When the reaction O-H* + O-SiH2Cl* → (O)2SiH2* + HCl (later ligand exchange; following O-H* + SiH2Cl2 → O-SiH2Cl* + HCl; the grafted Si is bonded to one O of the surface) on amorphous InGaZnO4 surface with an OH density of 6.9 nm⁻² (A = 1.16 nm² per surface cell) is calculated with transition-state theory on r²SCAN+rVV10 (remark: this method missed its lab check on barriers; may be largely strain; one patch of a glass that a learned potential made), the log10 of the rate constant in s⁻¹ at 100 °C is 2.5, the log10 of the rate constant in s⁻¹ at 200 °C is 4.3, the log10 of the rate constant in s⁻¹ at 300 °C is 5.4 and the log10 of the rate constant in s⁻¹ at 400 °C is 6.3.